Simulation summary

compound & symmetry & method & remark & ΔE_mix vs. Pa-3 PbS2 and Pa-3 SnS2 [meV atom⁻¹] \\
\hline
SnPbS4 & P21/c & r²SCAN & doubtful: the cell and its end members may not have kept one structure & -0.787 \\